Simulation summary

Formula  Space group  System  Method  Near-Fermi-level density of states (DOS, window half-width ≈ 0.2 eV) [states/eV per atom]
orthorhombic TaNbGe(001) surface  Pnma, no. 62  16.9 Å film  HSE03  0.409